First-principles data

[r²SCAN+rVV10] tetragonal Li2BaGa2 (I4/mmm, no. 139): magnetization M = 0.00 μ_B/atom
[r²SCAN+U] tetragonal CdFeF4 (I41/a, no. 88): magnetization M = 0.00 μ_B/atom
[r²SCAN+D3] tetragonal RbOH·2H2O (P4mm, no. 99): magnetization M = 0.00 μ_B/atom
[DFT-LDA] KLaCu2As2 (P-3m1): magnetization M = 0.00 μ_B/atom
[r²SCAN] orthorhombic HfMnCo2H (Immm, no. 71): magnetization M = 1.20 μ_B/atom
[r²SCAN] orthorhombic PdPb3 (Cmce, no. 64): magnetization M = 0.00 μ_B/atom
[r²SCAN+rVV10] KBe4As3 (P4/mmm): magnetization M = 0.00 μ_B/atom
[r²SCAN] hexagonal GdRu6As4 (P-6m2, no. 187): magnetization M = 0.64 μ_B/atom
[r²SCAN] tetragonal CoZr4N4 (P4/nmm, no. 129) (remark: the magnetic order is undecided): magnetization M = 0.19 μ_B/atom
[r²SCAN+rVV10] triclinic PtI2 (platinum diiodide) (P-1, no. 2): magnetization M = 0.00 μ_B/atom
[HSE] NaSb (P21/c): magnetization M = 0.00 μ_B/atom
[GGA-PBE] orthorhombic K2Ni3S4 (Fddd, no. 70): magnetization M = 0.00 μ_B/atom
[GGA-PBE] orthorhombic Cs2CaTiSe4 (Fddd, no. 70): magnetization M = 0.00 μ_B/atom
[r²SCAN] Sr2CrRuO6 (P4/mmm): magnetization M = 0.00 μ_B/atom
[r²SCAN+U] CdZrF6 (R-3): magnetization M = 0.00 μ_B/atom
[r²SCAN+rVV10] orthorhombic AgScVSe4 (Imma, no. 74): magnetization M = 0.17 μ_B/atom
[r²SCAN] monoclinic RbFe4S5 (C2/m, no. 12): magnetization M = 0.00 μ_B/atom
[r²SCAN] tetragonal TlCu2InTe4 (I-4, no. 82): magnetization M = 0.00 μ_B/atom
[r²SCAN] Na2CuBr4 (C2/m): magnetization M = 0.00 μ_B/atom
[r²SCAN] tetragonal KMg2InS4 (I-42m, no. 121): magnetization M = 0.00 μ_B/atom
[r²SCAN+rVV10] monoclinic InTaS2 (P21/m, no. 11): magnetization M = 0.00 μ_B/atom
[r²SCAN+rVV10] Sr4AsS2 (Cmmm): magnetization M = 0.14 μ_B/atom
[HSE] monoclinic TlMoCl4 (C2/m, no. 12): magnetization M = 0.00 μ_B/atom
[GGA-PBE] CaZr2Zn6 (P6/mmm): magnetization M = 0.00 μ_B/atom
[r²SCAN+U] monoclinic RbCuFeF7 (P21, no. 4): magnetization M = 0.30 μ_B/atom
[GGA-PBE] orthorhombic KAgO2 (Cmcm, no. 63): magnetization M = 0.00 μ_B/atom
[r²SCAN] ZrTl3 (Pm-3m): magnetization M = 0.00 μ_B/atom
[r²SCAN] PbMo6Se8 (R-3): magnetization M = 0.00 μ_B/atom
[r²SCAN+rVV10] spinel CuCr2Te4: magnetization M = 0.79 μ_B/atom [experiment: saturation moment per atom = 0.71 μB (approximate value)]
[r²SCAN+rVV10] 1T'''-molybdenum disulphide: magnetization M = 0.00 μ_B/atom
[r²SCAN] triclinic LaYNiMnO6 (P-1, no. 2): magnetization M = 0.50 μ_B/atom
[r²SCAN+rVV10] rhombohedral GdAlF6 (R-3, no. 148): magnetization M = 0.88 μ_B/atom